Calculated properties

r²SCAN ΔSCF on r²SCAN+rVV10 geometries gives an N atom (bonded to H, N and C) of intact adsorbed benzotriazole on clean Si(100)-p(2×2) with buckled dimers (surface coverage 0.85 nm⁻²) (remark: not checked against measurements) an initial-state part of the N 1s shift (relative to N bonded to H, C and N in gaseous benzotriazole) of 2.22 eV. r²SCAN ΔSCF on r²SCAN+rVV10 geometries predicts that an N atom (bonded to 2 C and Zr, and to Ti of the surface; one of 3 alike) of intact adsorbed Zr(NMe2)4 on clean TiN(100) slab (surface coverage 0.86 nm⁻²) (remark: not checked against measurements) has an initial-state part of the N 1s shift (relative to N bonded to 2 C and Zr in gaseous Zr(NMe2)4, after adding the adsorbate-free surface's work function) of 0.82 eV. r²SCAN ΔSCF on r²SCAN+rVV10 geometries gives an N atom (bonded to H and 2 C) of intact adsorbed imidazole on bare Cu(111) (coverage 1.14 per nm²) (remark: not checked against measurements) an initial-state part of the N 1s shift (relative to N bonded to H and 2 C in gaseous imidazole, after adding the adsorbate-free surface's work function) of 2.11 eV. r²SCAN ΔSCF on r²SCAN+rVV10 geometries predicts that an N atom (bonded to N and C) of intact adsorbed benzotriazole on bare α-Al2O3(0001) (coverage 0.73 per nm²) (remark: not checked against measurements) has an initial-state part of the N 1s shift (relative to N bonded to N and C in gaseous benzotriazole) of 0.82 eV. r²SCAN ΔSCF on r²SCAN+rVV10 geometries gives an N atom (bonded to 2 C and Si) of intact adsorbed SiH2(NMe2)2 on clean (010) face of orthorhombic NiSi (Pnma, shortest axis b) (surface coverage 0.89 nm⁻²) (remark: not checked against measurements; the thin slab distorts; the surface is metastable, as it has a lower form) an initial-state part of the N 1s shift (relative to N bonded to 2 C and Si in gaseous SiH2(NMe2)2, after adding the adsorbate-free surface's work function) of 1.78 eV. r²SCAN ΔSCF on r²SCAN+rVV10 geometries gives an N atom (bonded to 2 C and Ta; one of 5 alike) of intact adsorbed Ta(NMe2)5 on 0.25 ML O(hcp)/Ru(0001)-(2×2) (surface coverage 0.99 nm⁻²) (remark: not checked against measurements) an initial-state part of the N 1s shift (relative to N bonded to 2 C and Ta in gaseous Ta(NMe2)5, 1.44, 1.45 and 2.03 Å from its heavy neighbours, after adding the adsorbate-free surface's work function) of 1.95 eV. r²SCAN ΔSCF on r²SCAN+rVV10 geometries predicts that an N atom (bonded to N) of intact adsorbed N2O on hydroxylated monoclinic HfO₂ (1̄11) facet with 2.3 terminal OH and 2.3 μ-OH groups per nm² (surface coverage 0.76 nm⁻²) (remark: not checked against measurements) has an initial-state contribution to the N 1s core-level shift relative to N bonded to N in gas-phase N₂O of 0.68 eV. r²SCAN ΔSCF on r²SCAN+rVV10 geometries gives an N atom (bonded to 2 C and Ti) of intact adsorbed Ti(NMe2)4 on (111)-oriented CoSi₂ with a bare surface ending in the atomic planes Si, Co, Si (surface coverage 0.91 nm⁻²) (remark: not checked against measurements) an initial-state part of the N 1s shift (relative to N bonded to 2 C and Ti in gaseous Ti(NMe2)4, after adding the adsorbate-free surface's work function) of 2.35 eV. PBEsol ΔSCF on HSE06 geometries gives an N atom (bonded to 3 Si at 1.74 to 1.78 Å; 2.9 Å from the defect's centre; 4.2 Å into the amorphous Si3N4 from the interface at the Ga face (0001) of GaN) at an N vacancy (charge 0; spin moment 1 μB; 5.1 Å into the amorphous Si3N4 from the interface at the Ga face (0001) of GaN) in a stack of Si₃N₄/GaN (polar faces) (remark: atoms' shifts narrowly missed their lab check; one small model of the interface; includes a wider rearrangement of the stack; atoms move off their sites; includes this model's interface dipole) a N 1s ΔBE (initial-state part, ref. mean BE inside GaN without the defect) of -0.51 eV and a final-state contribution to the N 1s binding-energy shift relative to the mean line inside defect-free GaN of 0.50 eV. PBEsol ΔSCF on HSE06 geometries gives an N atom (bonded to 1 Si at 1.84 Å, 1 Al at 1.91 Å and 2 Ga at 1.98 to 2.06 Å; 5.1 Å from the defect's centre; 0.7 Å into the Al0.25Ga0.75N from the interface at the N face (000-1) of Al0.25Ga0.75N) at an N vacancy (charge +2; spin moment 1 μB; 1.8 Å into the amorphous Si3N4 from the interface at the N face (000-1) of Al0.25Ga0.75N) in a stack of Si₃N₄/Al₀.₂₅Ga₀.₇₅N (polar faces) (remark: atoms' shifts narrowly missed their lab check; one small model of the interface; not converged with the cell's size) a N 1s ΔBE (initial-state part, ref. mean BE inside Al₀.₂₅Ga₀.₇₅N without the defect) of 1.11 eV. PBEsol ΔSCF on HSE06 geometries gives an N atom (bonded to 3 Si at 1.75 to 1.79 Å; 1.8 Å from the defect's centre; 1.3 Å into the amorphous Si3N4 from the interface) at a Si dangling bond (backed by three N) (charge 0; spin moment 1 μB; 2.4 Å into the amorphous Si3N4 from the interface) in a stack of model 2 of the SiO₂/Si₃N₄ interface (remark: atoms' shifts narrowly missed their lab check; one small model of the interface) an initial-state N 1s CLS vs. the mean line of the defect-free a-Si₃N₄ interior of 0.44 eV and a final-state contribution to the N 1s core-level shift relative to the mean line inside defect-free amorphous Si₃N₄ of -0.14 eV. r²SCAN ΔSCF gives S_{N}–Nᵢ in AlN (charge 0, atom: N with 1 S at 1.67 Å and 3 Al at 1.80 to 2.10 Å, 1.7 Å from the defect) (remark: such values missed their lab check) a N 1s initial-state CLS vs. defect-free bulk of -0.13 eV. r²SCAN ΔSCF on r²SCAN+rVV10 geometries predicts that an N atom (bonded to 2 C, and to Si of the surface) of intact adsorbed pyridine on amorphous Si₃N₄ slab terminated by NH₂ (4.3 nm⁻²) and NH (4.3 nm⁻²) (surface coverage 0.86 nm⁻²) (remark: not checked against measurements; one small patch, and a learned potential made the glass; the surface is metastable, as it has a lower form) has an initial-state part of the N 1s shift (relative to N bonded to 2 C in gaseous pyridine) of 1.09 eV. r²SCAN ΔSCF on r²SCAN+rVV10 geometries predicts that an N atom (bonded to 2 C and Si, and to Co of the surface; one of 2 alike) of intact adsorbed SiMe2(NMe2)2 on bare Co(0001) (coverage 1.19 per nm²) (remark: not checked against measurements) has an initial-state part of the N 1s shift (relative to N bonded to 2 C and Si in gaseous SiMe2(NMe2)2, after adding the adsorbate-free surface's work function) of 3.15 eV. r²SCAN ΔSCF on r²SCAN+rVV10 geometries predicts that an N atom (in C3H9AlN; bonded to 3 C and Al) of reacted AlH3(NMe3) (split into C3H9AlN (on Ir) and 3 × H (on Ir)) on clean Ir(111) (surface coverage 0.98 nm⁻²) (remark: not checked against measurements; other products may be lower) has an initial-state part of the N 1s shift (relative to N bonded to 3 C and Al in gaseous AlH3(NMe3), after adding the adsorbate-free surface's work function) of 3.10 eV. r²SCAN ΔSCF on r²SCAN+rVV10 geometries predicts that an N atom (in C6H18HfN3; bonded to 2 C and Hf; one of 2 alike) of the adsorbed product of the step Hf(NMe2)4 → Hf(NMe2)3* + NMe2* on clean Al(111) (surface coverage 0.91 nm⁻²) (remark: not checked against measurements; the product may have lower forms) has an initial-state shift ΔE_init(N 1s) relative to N bonded to 2 C and Hf in a free Hf(NMe2)4 molecule, corrected by adding the work function of the slab without adsorbate of 1.22 eV.